single interstitial Ni atom in a-MgSiO₃, net charge 0, mean of the cells by PBEsol on r2SCAN geometries (remark: not checked against measurements; a learned potential made the glass) => barrier to diffuse 10 Å from its lowest-energy site 1.68 eV
hydroxylated m-HfO₂(1̄11) with terminal and bridging OH coverages of 2.3 and 2.3 nm⁻², Cl atom (bonded to W) of intact adsorbed WCl6, surface coverage 0.76 nm⁻² by r2SCAN ΔSCF on r2SCAN+rVV10 geometries (remark: not checked against measurements; at best metastable, as a reacted form is lower; a bond of the surface opens) => initial-state contribution to the Cl 2p3/2 core-level shift relative to Cl bonded to W in gas-phase WCl₆ -1.12 eV
amorphous GaZnO_x (Ga/Zn = 1/5), Zn atom (bonded to 4 O; 3.48 Å from the defect) at interstitial H (charge +1; as a hydroxyl; nearest metals Ga at 2.4 Å, Zn at 2.4 Å, Zn at 2.5 Å, Ga at 2.6 Å and Zn at 2.7 Å) by r2SCAN (remark: not checked against measurements; a learned potential made the glass; without the cell's charged background, about 0.2 eV higher per unit of positive charge; with the core hole its sign may differ) => Zn 1s binding energy shift in the initial-state approximation, relative to the Zn mean in the pristine film 0.07 eV, Zn 1s BE shift (initial state only, same atom, defective minus pristine) 0.05 eV
HfB2 in P6/mmm, Cl trapped at a vacancy of B, Cl next to 1 B by RPBE on rescaled r2SCAN geometries (remark: not checked against measurements) => E_b of interstitial Cl to the vacancy (no ZPE, E_b > 0 for attraction) 5.82 eV, vacancy trap binding energy for the chlorine interstitial (attraction positive, r2SCAN ZPVE included) 5.86 eV
TaC in Fm-3m, Os migration by the vacancy mechanism, on Ta's site, paired with a vacancy of Ta, rich limits set by the pure elements or spontaneous vacancies, ignoring other compounds by optB86b-vdW on r2SCAN geometries (remark: the same calculation in r2SCAN missed its lab check; diffusion in real samples may be far faster) => activation energy of diffusion with equilibrium vacancies, Ta-rich 7.57 eV, activation energy of diffusion with equilibrium vacancies, C-rich 6.98 eV
clean a-InGaZnO₄, band of the rock of CH3 bonded to Al (mixed with the Al-C stretch of CH3 bonded to Al; the 3rd highest in wavenumber of 4 such; one mode per cell) at the reacting site before the step AlMe2* → AlMe* + Me* (earlier: AlMe3 monomer dissociates at its bond to Me), cell covering 1.2 square nanometres by r2SCAN+rVV10 (remark: one small patch, and a learned potential made the glass) => relative weight of the specified vibration in the band 66 %
wurtzite Al₀.₆₇Sc₀.₃₃N(0001) film sandwiched between two Pt(111) electrodes under short-circuit boundary conditions, 8 cation planes thick, ordered alloy with zigzag chains of the rarer cation, fcc Pt strained to fit the film, abrupt single-domain model, with Hf in place of all the outermost cations at its top interface, at the bottom electrode by PBEsol with a finer k-mesh on r2SCAN+rVV10 geometries (remark: the same calculation in r2SCAN+rVV10 missed its lab check; includes any change in the interface's bonding) => change in the interfacial barrier E_C − E_F on ferroelectric switching (P away from minus toward the electrode) -0.29 eV
rutile SnO₂, rhenium atom occupying a tin lattice site, charge +2, spin 1/2, about D2h symmetry, nucleus: O with 1 Re at 1.90 Å and 2 Sn at 2.21 Å, 1.9 Å from the atom with the most spin, mean of 2 alike by HSE06 => principal component of A(¹⁷O) with the smallest absolute value 0.89 MHz, ¹⁷O A-tensor eigenvalue of intermediate magnitude -1.37 MHz, largest-magnitude principal value of the ¹⁷O hyperfine tensor 5.86 MHz, core-polarization contribution to the ¹⁷O isotropic hyperfine coupling constant -3.03 MHz
clean 2×2 adatom–rest-atom reconstructed Si(111), etch step CHF3(g) → CF2 (on 2 Si) + F (on 1 Si) + H (on 1 Si), with the surface's Si-Si parted (CHF3 breaking its C-F bond), simulation cell with a 1.54 nm² cross-section parallel to the surface by transition-state theory on RPBE//r2SCAN+rVV10 (remark: not checked against measurements) => common logarithm of the reaction frequency per free site in s⁻¹ at 25 °C, gas supplied at 1 Torr -15.9, common logarithm of the reaction frequency per free site in s⁻¹ at 250 °C, gas supplied at 1 Torr -8.2, common logarithm of the reaction frequency per free site in s⁻¹ at 600 °C, gas supplied at 1 Torr -3.8
amorphous In-Ga oxide (In:Ga = 1:2), O vacancy holding one H (charge 0; as H on metal; the missing O was bonded to 3 Ga; nearest metals Ga at 1.6 Å, Ga at 1.9 Å, Ga at 2.3 Å, In at 3.3 Å and In at 3.7 Å) by r2SCAN (remark: not checked against measurements; a learned potential made the glass; it may ionize in a larger cell; this form is never the stable one in HSE06) => rms EPR linewidth ΔB_rms (whole pattern, In, Ga and H hyperfine structure) 82.0 mT, standard deviation of the full EPR spectrum due to In, Ga and H hyperfine splittings excluding the largest-contributing nucleus 38.5 mT, effective fraction of the ~180-atom cell over which the spin is delocalised (participation ratio) 0.042
α-cristobalite SiO2(101) with 4.9 single silanols per nm², band of the O-H stretch of hydrogen-bonded OH bonded to Si (the lower in wavenumber of 2 such; one mode per cell) at the reacting site after the step O-SiMe3* + ZrCp(NMe2)3 → O-Zr(C5H5)(NMe2)2* + SiMe3(NMe2) (earlier: SiMe3(NMe2) binds at O-H and loses NMe2 as HNMe2), 1.6 nm² cell by r2SCAN+rVV10 (remark: not checked against measurements; the product may have lower forms) => integrated IR absorption intensity per cell, polarised along the surface normal 880 km/mol
wurtzite BeO in No. 186, arsenic atom occupying an oxygen lattice site, charge-neutral, 1 unpaired spin by r2SCAN => As off-centering distance d_off 0.07 Å
amorphous GaZnO_x (Ga/Zn = 5/1), 60 Ga atoms, non-defective cell, melt-quench realization 3 by LAK on r2SCAN geometries (remark: such values missed their lab check; a learned potential made the glass) => average magnitude of the ⁷¹Ga quadrupole coupling constant C_Q over all Ga atoms 17.8 MHz, mean absolute value of C_Q (eQV_zz/h) for ⁷¹Ga in the 38 GaO4 units 18.5 MHz, mean absolute value of C_Q (eQV_zz/h) for ⁷¹Ga in the 20 GaO5 units 17.1 MHz
Si₀.₅Ge₀.₅(100)-(2×1), with one Cl on each dimer atom, etch step Cl(g) → Cl (on its neighbour Si), with none of the surface's bonds parted (the first reaction of Cl• near the Si-Si back bond of (*GeCl)(*Si)2SiCl), near the site: one Si atom starts bonded to Si at 2.35, Ge at 2.38, Ge at 2.40, Ge at 2.40 Å, 1.22 nm² cell by RPBE//r2SCAN+rVV10 (remark: r2SCAN+rVV10 missed its lab check on barriers; another bond may react more easily; its electronic state is in doubt; one random arrangement of the alloy; semilocal DFT tends to lower or remove radicals' barriers; the etchant has already bound at the start; the saddle may be that of another motion) => transition-state energy relative to the initial state of the path -0.01 eV
amorphous In₂O₃, In atom (bonded to 5 O; to 4 O without the defect; 2.84 Å from the defect) at interstitial H (charge -1; as a hydroxyl; nearest metals In at 2.6 Å, In at 2.7 Å, In at 2.8 Å, In at 2.8 Å and In at 2.9 Å) by HSE06 on r2SCAN geometries (remark: such values missed their lab check, which had only other elements; a learned potential made the glass; metals trap two of the electrons, and in HSE06 such forms are almost never as stable as charge +1; includes a lasting rearrangement of the glass) => QCC C_Q for In-115 -181 MHz
amorphous InGaO_x (In/Ga = 2/1), O atom (neighbours Ga at 1.95 Å (which has 5 O), In at 2.11 Å (6 O), In at 2.22 Å (6 O), In at 2.26 Å (6 O); 2.74 Å from the defect) at interstitial H (charge -1; as H on metal; nearest metals In at 1.9 Å, In at 1.9 Å, Ga at 2.6 Å, In at 3.2 Å and Ga at 3.3 Å) by r2SCAN (remark: not checked against measurements; a learned potential made the glass; usually not the lowest form at this charge; includes a lasting rearrangement of the glass; without the cell's charged background, about 0.2 eV higher per unit of positive charge; with the core hole its sign may differ) => O 1s binding energy shift in the initial-state approximation, relative to the O mean in the pristine film -0.76 eV, O 1s BE shift (initial state only, same atom, defective minus pristine) -0.47 eV
the product complex of the gas-phase protolysis Si(NH2)(OCH3)3 + NH3 → Si(NH2)2(OCH3)2 + CH3OH, singlet by r2SCAN-D4//ωB97X-D3(BJ) (remark: not checked against measurements) => enthalpy change from the free reactants at 298 K 16.3 kJ/mol
non-crystalline In–Ga–Zn oxide with [In]:[Ga]:[Zn] = 3:1:2, O atom (bonded to 1 In and 2 Zn; 1.46 Å from the defect) at interstitial H (charge -1; as a hydroxyl; nearest metals Ga at 2.3 Å, Zn at 2.5 Å, In at 2.6 Å, In at 2.8 Å and Zn at 2.8 Å) by HSE06 on r2SCAN geometries (remark: such values missed their lab check; a learned potential made the glass; it may ionize in a larger cell; metals trap two of the electrons, and in HSE06 such forms are almost never as stable as charge +1) => C_Q(¹⁷O) 3.02 MHz
the aqueous cleavage of the Si-Cl bond of Si(SiH3)3-Cl (a cluster model of silicon after a halogen's etch) by HF2⁻, 2 further explicit waters, etchant at 1 mol/L, associative path by ωB97M-V/SMD//B3LYP-D4 (remark: this method missed its lab check; rough, as its top isn't a saddle) => gas-phase electronic component of the free-energy barrier at 25 °C -104.3 kJ/mol, contribution of implicit solvation to the free energy of activation at 25 °C 65.4 kJ/mol, vibrational zero-point term in the activation Gibbs energy at T = 25 °C 8.1 kJ/mol, thermal contribution to the activation enthalpy (excluding zero-point energy) at 25 °C 4.3 kJ/mol, −TΔ‡S (25 °C) 42.0 kJ/mol
*CH₃N → *CH₃ + *N on the Al/Ru-terminated RuAl(110) facet by RPBE//rev-vdW-DF2 (remark: not checked against measurements) => surface reaction energy ΔE, each adsorbate in its own cell 0.12 eV
HfSiO₄ in No. 141, lanthanum–fluorine defect pair (La_Hf–F_O), lowest formation energy configuration for each q by HSE06 (remark: the supercell may bias an open shell's anisotropy; not checked against measurements) => CTL (+1/0) referenced to the valence band edge, cell volume changed hydrostatically by -1.5% 0.268 eV, CTL (+1/0) referenced to the valence band edge, cell volume changed hydrostatically by +1.5% 0.308 eV, CTL (+1/0) referenced to the valence band edge, -2% in-plane biaxial strain on (001) 0.358 eV, CTL (+1/0) referenced to the valence band edge, +2% in-plane biaxial strain on (001) 0.226 eV, Fermi level above E_V at which the stable charge state changes between +1 and 0, for the lowest-energy defect orientation at -1% strain under uniaxial stress along [100] 0.317 eV, Fermi level above E_V at which the stable charge state changes between +1 and 0, for the lowest-energy defect orientation at +1% strain under uniaxial stress along [100] 0.289 eV
a single Au adatom on Au(111) under 3% of biaxial tension by RPBE (remark: the same calculation in r2SCAN+rVV10 missed its lab check on metal adatoms) => adsorption energy referenced to the isolated gas-phase atom (negative if bound) -2.179 eV
wurtzite AlN in No. 186, zirconium–sulfur defect pair (Zr_Al–S_N), charge +1, spin 1/2, about Cs symmetry, nucleus: Zr with 4 N at 2.04 to 2.42 Å and 1 S at 2.44 Å, part of the defect and with the most spin by HSE06 (remark: hardly checked against measurements for such a metal; the orbital term is left out, and may be large; the isotropic part lacks core polarization) => axial hyperfine parameter b of ⁹¹Zr (defined by A∥ = a + 2b) 17.4 MHz
2H-MoTe2 in P63/mmc, Gd on Mo's site, with the pure elements as reservoirs by rev-vdW-DF2 with HSE06 band edges (remark: the guest's 4f shell is frozen; not checked against measurements) => defect formation energy at mid-gap -0.62 eV, energetically most favorable charge state, Fermi level halfway between VBM and CBM -1 e